Relaxed structures from a DFT study of interstitial H near the interface of amorphous HfO2 on amorphous Al2O3

They can include metastable forms and reference structures, such as a clean host or a free molecule. Learned potentials proposed many of the starting structures, and made any amorphous part.

A periodic cell (Al52HHf40O158, charge -1), relaxed in r2SCAN:
251
Lattice="11 0 0 0 11 0 0 0 23.3476" pbc="T T T"
Al 3.315 7.17 0.003
O 0.766 4.529 0.15
Hf 0.055 6.565 0.247
Hf 1.201 9.508 0.327
Hf 4.712 2.332 0.443
O 2.432 0.178 0.523
O 9.685 3.095 0.513
O 3.766 5.463 0.518
O 7.114 7.26 0.651
Hf 8.181 1.861 0.813
Hf 4.518 10.002 0.947
Hf 8.06 8.955 1.082
O 1.753 7.612 1.157
O 10.042 8.23 1.152
O 4.428 7.837 1.312
O 8.596 10.992 1.472
O 7.494 4.974 1.59
O 1.003 1.948 1.678
Hf 5.368 5.844 1.842
O 6.31 9.84 1.794
O 4.401 1.185 2.01
O 5.077 3.783 1.96
O 10.199 5.649 2.019
Hf 0.078 3.78 2.151
O 0.887 9.859 2.343
O 7.054 1.771 2.61
O 3.446 9.944 2.631
Hf 2.355 0.731 2.753
O 1.651 4.42 3.042
Hf 2.892 8.007 3.052
Hf 10.659 8.344 3.145
O 8.43 9.04 3.166
Hf 8.433 5.26 3.336
O 3.903 6.291 3.312
Hf 7.371 10.9 3.372
O 9.543 3.475 3.524
O 6.594 6.461 3.488
Hf 5.281 2.637 3.66
O 1.175 7.189 3.684
O 3.473 1.833 4.139
O 9.407 6.963 4.176
O 7.084 3.968 4.339
O 1.249 0.858 4.433
O 8.954 0.559 4.483
O 4.497 4.232 4.61
Hf 2.595 5.172 4.608
Hf 7.444 7.933 4.727
O 6.342 9.748 4.721
O 3.191 8.543 4.937
O 10.751 9.163 4.969
O 6.439 1.551 5.136
Hf 8.377 2.508 5.051
Hf 10.758 0.11 5.482
O 1.893 3.515 5.557
Hf 5.694 5.553 5.646
O 7.727 6.051 5.757
O 5.737 7.583 5.853
O 1.287 6.053 6.029
Hf 4.613 9.272 6.022
O 4.161 0.253 6.063
Hf 2.619 1.629 6.099
O 10.02 5.069 6.108
Hf 10.486 7.172 6.082
O 10.27 2.089 6.178
O 8.564 8.594 6.22
O 3.784 5.881 6.449
O 1.401 0.015 6.819
O 8.069 3.165 6.907
O 4.322 2.805 6.996
Hf 0.604 4.104 6.994
Hf 5.626 1.226 7.184
O 0.877 8.209 7.298
O 9.881 10.617 7.402
O 7.704 0.81 7.494
O 6.247 5.006 7.522
Hf 8.399 5.098 7.487
Hf 7.904 9.822 7.582
Hf 2.498 6.949 7.652
O 5.862 10.095 7.679
O 1.584 2.416 7.82
O 3.672 8.68 7.831
O 9.576 6.904 7.858
Hf 9.396 1.79 8.09
O 10.043 3.798 8.411
O 1.503 5.281 8.364
Hf 0.628 9.933 8.358
O 3.851 0.752 8.638
Hf 4.856 4.032 8.639
O 5.974 2.343 8.914
O 4.096 5.912 9.303
O 10.973 0.811 9.355
O 8.356 9.215 9.365
Hf 4.277 9.89 9.42
O 8.346 5.472 9.533
Hf 2.214 1.643 9.6
O 3.15 3.517 9.672
O 2.111 10.317 9.74
O 2.074 7.283 9.85
Hf 9.395 7.316 9.87
O 10.928 8.715 9.911
O 8.8 2.178 9.972
O 5.795 8.426 10.012
Hf 2.135 5.243 10.281
O 5.845 10.93 10.422
Hf 9.538 4.031 10.53
O 0.736 3.804 10.565
O 5.626 4 10.758
Hf 5.605 1.895 10.862
Hf 4.61 7.067 10.887
O 10.505 6.058 11.011
Hf 7.24 9.595 11.087
O 3.706 1.503 11.2
O 3.613 8.864 11.182
Hf 10.213 0.782 11.29
Hf 1.502 8.831 11.312
O 8.35 7.847 11.506
O 1.287 1.437 11.554
O 8.297 0.201 11.77
O 3.178 5.965 11.97
O 10.127 2.644 12.078
O 8.258 4.447 12.072
Al 6.497 4.639 12.139
O 6.151 6.42 12.06
O 0.021 10.09 12.122
Al 0.822 3.154 12.221
O 6.631 2.119 12.575
Al 2.764 1.215 12.709
Al 10.734 6.267 12.775
O 1.116 7.433 12.82
Al 7.476 7.295 12.998
O 6.799 9.071 13.006
O 0.586 4.75 13.109
Al 8.162 1.345 13.325
O 2.152 10.489 13.261
O 2.142 2.86 13.379
O 4.318 0.624 13.544
H 4.66 3.267 13.534
O 9.081 6.341 13.595
Al 2.767 6.61 13.616
O 9.861 0.721 13.697
O 6.64 4.572 13.938
Al 0.372 10.659 13.903
Al 8.405 4.544 14.027
O 3.585 8.201 13.971
Al 5.56 1.768 14.056
Al 3.647 10.046 14.247
O 8.694 2.81 14.309
O 4.365 5.835 14.433
O 6.973 0.553 14.457
Al 6.815 9.803 14.638
Al 1.512 4.096 14.674
O 6.763 7.261 14.74
O 0.876 1.171 14.968
Al 10.255 2.102 14.951
Al 5.225 4.38 14.979
Al 4.92 7.472 14.991
O 1.95 5.851 15.05
O 10.829 9.611 15.219
O 5.198 9.497 15.319
O 10.863 3.795 15.398
O 5.3 2.622 15.614
O 8.201 9.211 15.592
O 8.468 5.165 15.847
O 3.196 10.905 15.766
Al 8.201 7.325 15.879
Al 2.249 1.385 16.031
O 2.462 3.232 15.97
O 9.965 7.082 16.242
O 9.661 1.204 16.349
Al 9.306 10.412 16.37
Al 10.268 5.183 16.481
Al 0.054 8.445 16.518
O 4.243 7.29 16.641
O 5.789 4.871 16.837
Al 2.352 6.285 16.786
Al 4.354 10.3 17.023
O 1.631 7.933 17.15
Al 5.574 2.299 17.318
Al 7.527 4.692 17.292
O 0.791 5.517 17.339
O 7.287 2.863 17.487
O 7.324 7.176 17.451
O 8.008 0 17.619
Al 8.564 1.663 17.607
O 10.339 9.69 17.643
O 5.394 0.619 17.671
O 2.552 1.574 17.742
Al 2.578 3.409 17.77
Al 5.571 7.574 17.768
O 3.207 5.17 17.92
O 9.718 4.397 18.017
O 5.457 9.265 18.012
O 2.932 10.091 18.179
Al 4.916 4.961 18.44
O 4.43 3.148 18.471
Al 6.717 10.366 18.63
Al 2.113 8.671 18.681
O 1.234 3.531 18.963
Al 0.228 5.009 19.007
O 7.648 5.169 19.023
Al 2.706 0.522 19.243
O 9.207 2.056 19.17
O 5.311 6.569 19.158
Al 7.973 7.053 19.24
Al 10.695 10.385 19.237
O 0.869 0.646 19.527
O 9.671 7.039 19.542
O 7.547 8.945 19.459
Al 8.852 3.879 19.567
O 0.704 9.017 19.695
O 3.07 7.929 19.929
O 1.096 6.278 19.957
O 6.718 0.462 20.141
Al 1.012 2.3 20.207
O 2.763 1.978 20.326
O 5.376 4.452 20.285
Al 3.983 3.22 20.395
O 9.466 10.781 20.41
Al 8.289 1.299 20.54
Al 10.996 7.593 20.464
O 3.813 10.65 20.518
O 10.299 4.252 20.563
O 7.854 3.076 20.841
Al 2.685 6.324 20.759
Al 5.732 6.118 20.972
O 7.244 7.042 20.979
O 2.986 4.548 21.112
Al 3.994 8.9 21.132
Al 7.237 8.788 21.174
Al 5.293 0.341 21.274
O 5.077 2.275 21.441
Al 6.404 3.523 21.635
O 5.655 9.405 21.608
O 4.327 6.986 21.708
O 0.494 2.421 21.918
O 0.089 8.121 22.184
Al 9.548 10.642 22.151
O 8.503 1.045 22.319
Al 10.392 3.886 22.35
O 6.413 5.134 22.41
O 1.944 6.364 22.413
O 8.379 9.331 22.435
O 9.45 5.566 22.728
O 3.115 8.982 22.765
Al 2.514 4.584 22.89
O 0.083 10.972 22.904
O 5.183 0.439 23.051
O 2.839 2.825 23.235
Al 1.367 1.57 23.285
O 6.647 2.761 23.298
Al 7.788 5.747 23.342

A periodic cell (Al52HHf40O158, charge +1), relaxed in r2SCAN:
251
Lattice="11 0 0 0 11 0 0 0 23.3476" pbc="T T T"
Al 3.317 7.164 0.029
O 0.758 4.51 0.147
Hf 0.061 6.55 0.254
Hf 1.208 9.497 0.329
Hf 4.698 2.274 0.43
O 2.436 0.161 0.546
O 9.674 3.077 0.505
O 3.766 5.453 0.536
O 7.115 7.255 0.623
Hf 8.176 1.836 0.8
Hf 4.514 9.989 0.998
Hf 8.068 8.937 1.082
O 1.76 7.616 1.176
O 10.051 8.219 1.155
O 4.428 7.831 1.342
O 8.604 10.977 1.476
O 7.486 4.975 1.58
O 0.983 1.922 1.675
Hf 5.374 5.806 1.829
O 6.323 9.824 1.804
O 5.072 3.74 1.942
O 4.418 1.13 2.012
O 10.188 5.623 2.013
Hf 0.068 3.751 2.133
O 0.878 9.886 2.34
O 7.078 1.762 2.624
O 3.446 9.921 2.711
Hf 2.34 0.71 2.755
O 1.665 4.393 2.994
Hf 2.901 7.981 3.094
Hf 10.661 8.376 3.141
O 8.449 9.037 3.169
Hf 8.455 5.266 3.314
O 3.918 6.264 3.317
Hf 7.398 10.889 3.361
O 9.55 3.474 3.532
O 6.603 6.45 3.495
Hf 5.286 2.6 3.638
O 1.161 7.204 3.673
O 3.472 1.817 4.131
O 9.426 6.973 4.172
O 7.093 3.976 4.342
O 8.962 0.559 4.503
O 1.257 0.844 4.451
Hf 2.621 5.101 4.549
O 4.521 4.195 4.58
Hf 7.465 7.931 4.728
O 6.34 9.742 4.705
Hf 8.387 2.515 5.047
O 3.196 8.412 5.047
O 10.77 9.168 4.987
O 6.446 1.564 5.161
Hf 10.761 0.112 5.495
O 1.879 3.491 5.542
Hf 5.753 5.529 5.575
O 7.767 6.054 5.745
O 5.754 7.565 5.855
O 1.339 6.046 5.967
Hf 4.657 9.282 6
O 4.173 0.256 6.07
Hf 2.62 1.619 6.092
O 10.055 5.097 6.12
Hf 10.52 7.193 6.072
O 10.295 2.103 6.186
O 8.571 8.622 6.218
O 3.833 5.782 6.419
O 1.417 0.025 6.847
O 8.104 3.182 6.908
O 4.327 2.824 6.974
Hf 0.621 4.13 6.975
Hf 5.652 1.255 7.166
O 0.924 8.202 7.298
O 9.903 10.629 7.422
O 7.723 0.828 7.517
O 6.275 5.018 7.492
Hf 8.419 5.121 7.484
Hf 2.61 6.956 7.459
Hf 7.925 9.84 7.592
O 5.873 10.119 7.665
O 1.592 2.456 7.83
O 3.693 8.684 7.844
O 9.59 6.942 7.854
Hf 9.426 1.807 8.081
O 1.457 5.452 8.349
O 10.073 3.821 8.413
Hf 0.648 9.923 8.367
O 3.852 0.817 8.64
Hf 4.848 4.061 8.56
O 5.984 2.409 8.905
O 4.051 5.955 9.239
O 0.002 0.826 9.377
O 8.417 9.26 9.383
Hf 4.285 9.972 9.387
O 8.373 5.493 9.536
Hf 2.192 1.669 9.602
O 3.16 3.546 9.651
O 2.13 10.344 9.746
Hf 9.447 7.342 9.864
O 0.05 8.653 9.932
O 8.848 2.189 9.989
O 5.791 8.44 9.958
Hf 2.113 5.239 10.183
O 2.296 7.28 10.305
O 5.871 10.963 10.38
O 0.769 3.782 10.537
Hf 9.568 4.057 10.51
O 5.545 4.02 10.813
Hf 4.518 7.214 10.807
Hf 5.598 1.92 10.853
O 10.544 6.047 11.005
Hf 7.252 9.621 11.063
O 3.715 1.52 11.225
O 3.708 9.056 11.241
Hf 10.186 0.854 11.297
Hf 1.565 8.948 11.407
O 8.349 7.857 11.475
O 1.282 1.46 11.595
O 8.241 0.275 11.761
O 8.236 4.443 12.03
Al 6.517 4.778 12.028
O 6.08 6.513 12.013
O 10.159 2.712 12.109
O 3.233 5.747 12.132
O 10.959 10.119 12.109
Al 0.867 3.193 12.223
H 3.776 5.032 12.497
Al 2.744 1.23 12.718
O 6.459 2.077 12.68
Al 10.735 6.273 12.773
O 1.129 7.436 12.887
Al 7.458 7.331 12.964
O 6.825 9.099 12.987
O 0.626 4.775 13.116
O 2.125 10.443 13.186
Al 8.107 1.335 13.323
O 2.271 2.952 13.336
O 9.052 6.338 13.548
O 4.231 0.659 13.647
O 9.808 0.737 13.678
Al 2.644 6.659 13.718
O 6.556 4.607 13.827
Al 0.32 10.674 13.872
Al 8.349 4.547 13.967
O 3.53 8.193 13.974
Al 5.616 1.556 14.188
O 8.614 2.814 14.286
Al 3.575 10.026 14.252
O 7.008 0.478 14.518
O 4.333 5.852 14.477
Al 1.505 4.077 14.693
O 6.733 7.288 14.724
Al 6.822 9.716 14.659
O 0.871 1.214 14.85
Al 10.204 2.116 14.909
Al 4.889 7.529 15.009
Al 5.384 4.619 15.133
O 1.909 5.829 15.12
O 10.82 9.633 15.21
O 5.161 9.495 15.269
O 5.218 2.817 15.375
O 10.821 3.798 15.354
O 8.214 9.166 15.602
O 8.402 5.197 15.781
O 3.038 10.786 15.768
Al 8.197 7.285 15.874
Al 2.18 1.332 16.038
O 2.396 3.188 15.99
O 9.974 7.065 16.192
O 9.646 1.2 16.317
Al 9.31 10.402 16.348
Al 10.228 5.173 16.438
Al 0.046 8.443 16.502
O 4.313 7.346 16.672
O 5.842 4.891 16.878
Al 2.239 6.242 16.854
Al 4.331 10.296 16.991
Al 5.497 2.4 17.148
O 1.615 7.915 17.157
O 5.275 0.73 17.275
Al 7.63 4.653 17.329
O 7.239 2.842 17.355
O 0.694 5.498 17.378
O 7.361 7.16 17.476
Al 8.508 1.648 17.559
O 10.333 9.68 17.63
O 8.004 10.968 17.596
O 2.47 1.537 17.746
Al 2.528 3.374 17.79
Al 5.617 7.621 17.808
O 9.553 4.361 17.922
O 3.182 5.171 17.916
O 5.531 9.342 18.015
O 2.96 10.063 18.201
O 4.403 3.16 18.41
Al 4.901 4.979 18.458
Al 2.114 8.654 18.691
Al 6.882 10.237 18.7
O 1.152 3.537 18.953
O 9.129 2.041 19.132
Al 0.139 5.045 19.052
O 7.603 5.12 19.073
O 5.323 6.586 19.175
Al 10.688 10.367 19.231
Al 2.686 0.499 19.252
Al 8.012 6.96 19.267
O 9.737 6.854 19.504
O 7.663 8.848 19.503
O 0.855 0.62 19.557
Al 8.803 3.828 19.582
O 0.673 8.978 19.675
O 3.06 7.914 19.948
O 1.119 6.245 19.98
O 6.705 0.425 20.084
Al 0.996 2.294 20.198
O 2.751 1.989 20.282
O 5.352 4.436 20.273
Al 3.976 3.208 20.392
O 9.447 10.771 20.39
Al 8.265 1.272 20.531
O 10.249 4.226 20.543
Al 0.005 7.548 20.463
O 3.782 10.642 20.54
Al 2.694 6.307 20.789
O 7.83 3.034 20.861
Al 5.728 6.094 20.984
O 7.278 6.973 21.01
O 2.987 4.53 21.132
Al 3.989 8.886 21.142
Al 7.261 8.714 21.214
Al 5.289 0.301 21.255
O 5.068 2.24 21.426
O 5.675 9.373 21.526
Al 6.383 3.491 21.647
O 4.331 6.97 21.723
O 0.484 2.417 21.909
Al 9.556 10.626 22.136
O 0.079 8.092 22.175
O 8.486 1.008 22.309
Al 10.382 3.875 22.345
O 6.39 5.099 22.419
O 1.948 6.352 22.44
O 8.4 9.306 22.44
O 9.454 5.55 22.722
O 3.131 8.972 22.784
Al 2.514 4.564 22.907
O 0.097 10.96 22.881
O 5.177 0.379 23.038
O 2.83 2.798 23.239
Al 1.353 1.548 23.28
O 6.627 2.721 23.301
Al 7.784 5.736 23.318

A periodic cell (Al52HHf40O158, charge +1), relaxed in r2SCAN:
251
Lattice="11 0 0 0 11 0 0 0 23.3476" pbc="T T T"
Al 7.792 5.738 -0.002
Al 3.314 7.171 0.022
O 0.764 4.525 0.156
Hf 0.056 6.563 0.253
Hf 1.199 9.511 0.339
Hf 4.703 2.306 0.448
O 2.427 0.177 0.536
O 9.68 3.087 0.513
O 3.765 5.464 0.53
O 7.114 7.254 0.644
Hf 8.178 1.85 0.811
Hf 4.516 10 0.976
Hf 8.063 8.946 1.081
O 1.746 7.615 1.174
O 10.049 8.235 1.151
O 4.424 7.838 1.331
O 8.596 10.986 1.473
O 7.486 4.973 1.595
O 0.997 1.948 1.678
Hf 5.367 5.836 1.85
O 6.315 9.831 1.804
O 4.411 1.161 2.018
O 5.069 3.77 1.96
O 10.192 5.649 2.019
Hf 0.075 3.776 2.153
O 0.88 9.872 2.351
O 7.068 1.773 2.625
O 3.438 9.942 2.661
Hf 2.349 0.732 2.754
O 1.651 4.417 3.043
Hf 2.892 8.005 3.074
Hf 10.66 8.348 3.143
O 8.442 9.037 3.167
Hf 8.437 5.267 3.335
O 3.908 6.29 3.327
Hf 7.382 10.895 3.362
O 9.543 3.482 3.532
O 6.596 6.464 3.498
Hf 5.285 2.639 3.66
O 1.173 7.189 3.711
O 3.475 1.836 4.14
O 9.419 6.969 4.183
O 7.082 3.975 4.344
O 1.25 0.871 4.438
O 8.956 0.563 4.487
O 4.5 4.232 4.612
Hf 2.6 5.164 4.596
Hf 7.459 7.938 4.732
O 6.353 9.758 4.731
Hf 8.38 2.514 5.045
O 3.203 8.518 4.972
O 10.765 9.166 4.977
O 6.439 1.569 5.159
Hf 10.756 0.118 5.468
O 1.89 3.524 5.567
Hf 5.713 5.558 5.628
O 7.745 6.051 5.749
O 5.751 7.587 5.866
Hf 4.634 9.285 6.017
O 4.163 0.265 6.084
Hf 2.617 1.64 6.087
O 10.052 5.087 6.115
O 1.328 6.057 6.053
Hf 10.526 7.185 6.071
O 10.28 2.09 6.183
O 8.575 8.609 6.224
O 3.812 5.855 6.484
O 1.409 0.035 6.823
O 8.095 3.178 6.908
O 4.324 2.821 6.994
Hf 0.632 4.145 7.013
Hf 5.643 1.248 7.169
O 0.913 8.215 7.311
O 9.89 10.633 7.405
O 7.717 0.827 7.502
O 6.268 5.012 7.516
Hf 8.413 5.113 7.472
Hf 2.555 6.958 7.639
Hf 7.909 9.839 7.574
O 5.867 10.12 7.692
O 1.597 2.447 7.837
O 9.591 6.921 7.848
O 3.692 8.698 7.848
Hf 9.415 1.804 8.071
Hf 0.631 9.949 8.332
O 10.065 3.814 8.414
O 1.479 5.367 8.423
Hf 4.864 4.04 8.598
O 3.854 0.8 8.67
O 5.986 2.369 8.911
O 4.099 5.904 9.318
O 10.989 0.836 9.367
O 8.379 9.238 9.365
Hf 4.277 9.947 9.407
O 8.357 5.481 9.532
Hf 2.201 1.674 9.606
O 3.173 3.529 9.698
O 2.104 10.351 9.738
Hf 9.411 7.336 9.838
O 10.98 8.689 9.898
O 8.852 2.19 9.996
O 2.25 7.331 9.987
O 5.779 8.443 10.038
Hf 2.175 5.242 10.293
O 5.863 10.946 10.407
Hf 9.583 4.061 10.494
O 0.771 3.809 10.556
O 5.617 3.983 10.784
Hf 5.595 1.894 10.859
Hf 4.479 7.174 10.864
O 10.51 6.06 10.987
Hf 7.247 9.606 11.059
O 3.714 1.5 11.244
O 3.627 9.007 11.249
Hf 10.184 0.876 11.284
Hf 1.501 8.96 11.302
O 8.325 7.827 11.473
O 1.278 1.474 11.592
O 8.251 0.267 11.771
Al 6.549 4.725 12.023
O 10.161 2.728 12.125
O 8.273 4.453 12.05
O 3.177 6.002 12.094
O 6.055 6.452 12.104
O 10.967 10.145 12.084
Al 0.863 3.211 12.229
Al 2.731 1.23 12.723
O 6.472 2.06 12.692
Al 10.658 6.291 12.739
O 0.975 7.531 12.834
Al 7.451 7.322 12.968
O 6.823 9.082 12.991
O 0.649 4.846 13.099
O 2.12 10.454 13.207
Al 8.125 1.313 13.332
O 2.247 2.953 13.347
H 4.79 5.751 13.535
O 4.234 0.653 13.648
O 9.021 6.347 13.573
Al 2.445 6.754 13.554
O 9.824 0.729 13.691
O 6.585 4.519 13.839
Al 0.331 10.665 13.862
Al 8.382 4.521 13.971
O 3.488 8.157 14.013
Al 5.635 1.517 14.183
Al 3.565 10.024 14.25
O 8.631 2.791 14.308
O 7.021 0.449 14.53
O 4.527 5.78 14.473
Al 1.553 4.109 14.671
O 6.728 7.299 14.74
Al 6.84 9.686 14.66
O 0.89 1.204 14.862
Al 10.236 2.11 14.91
Al 4.886 7.581 15.02
O 2.045 5.853 15.058
Al 5.531 4.483 15.224
O 10.837 9.626 15.21
O 10.852 3.816 15.318
O 5.161 9.473 15.254
O 5.276 2.714 15.463
O 8.232 9.157 15.614
O 8.419 5.178 15.786
O 3.098 10.822 15.782
Al 8.217 7.277 15.868
Al 2.2 1.352 16.033
O 2.426 3.204 15.98
O 9.995 7.057 16.186
O 9.694 1.206 16.335
Al 10.268 5.179 16.424
Al 9.326 10.405 16.357
Al 0.062 8.441 16.506
O 4.294 7.241 16.641
Al 2.333 6.265 16.821
O 5.888 4.878 16.918
Al 4.31 10.3 17.038
Al 5.559 2.323 17.249
O 1.64 7.919 17.152
O 0.763 5.495 17.325
O 7.283 2.842 17.399
Al 7.683 4.672 17.369
O 5.374 0.641 17.481
O 7.368 7.129 17.464
Al 8.568 1.655 17.582
O 10.35 9.676 17.634
O 8.025 10.987 17.593
O 2.531 1.546 17.738
Al 2.562 3.382 17.781
Al 5.615 7.563 17.785
O 9.599 4.396 17.931
O 3.222 5.15 17.911
O 5.491 9.273 17.962
O 2.934 10.073 18.209
O 4.443 3.137 18.431
Al 4.928 4.948 18.493
Al 6.78 10.313 18.625
Al 2.104 8.654 18.701
O 1.175 3.533 18.928
Al 0.191 5.044 19.014
O 7.639 5.136 19.103
O 9.176 2.06 19.157
O 5.327 6.569 19.171
Al 10.688 10.375 19.238
Al 2.681 0.514 19.264
Al 8.004 7.011 19.268
O 0.85 0.644 19.534
O 9.723 6.931 19.5
O 7.588 8.902 19.453
Al 8.838 3.85 19.613
O 0.684 9 19.694
O 1.127 6.273 19.944
O 3.076 7.925 19.939
O 6.701 0.448 20.087
Al 0.985 2.313 20.197
O 2.742 2.001 20.293
O 5.356 4.442 20.289
Al 3.973 3.213 20.421
O 9.449 10.774 20.398
Al 8.271 1.277 20.535
O 10.297 4.248 20.543
Al 0.004 7.565 20.467
O 3.789 10.658 20.532
Al 2.698 6.322 20.782
O 7.848 3.045 20.867
Al 5.742 6.112 20.992
O 7.267 7.028 20.992
O 2.979 4.544 21.123
Al 3.987 8.902 21.145
Al 7.248 8.773 21.176
Al 5.291 0.325 21.266
O 5.076 2.255 21.434
O 5.662 9.402 21.554
Al 6.398 3.503 21.654
O 4.334 6.981 21.719
O 0.483 2.425 21.912
Al 9.546 10.634 22.147
O 0.073 8.101 22.176
O 8.482 1.021 22.314
Al 10.39 3.885 22.358
O 6.42 5.119 22.407
O 1.945 6.365 22.426
O 8.383 9.319 22.433
O 9.453 5.551 22.722
O 3.119 8.979 22.778
Al 2.514 4.58 22.906
O 0.086 10.968 22.891
O 5.178 0.413 23.046
O 2.836 2.815 23.231
Al 1.357 1.567 23.284
O 6.632 2.745 23.309
